SnSe2 (R-3m) | r²SCAN+D3(BJ) (remark: doubtful) | extinction coefficient at 589 nm 0.244
SnZnSe2 (Pmmn) | rVV10 (remark: doubtful) | extinction coefficient at 589 nm 2.530